According to r2SCAN, Ir-site Mg in amorphous Ir45Ta55 (averaged over sites) (remark: not checked against measurements; a learned potential made the glass; only 1 site gave a value; sites were chosen for an easy hop of the host's atom) has an energy barrier for hopping into an adjacent Ir vacancy of 0.88 eV.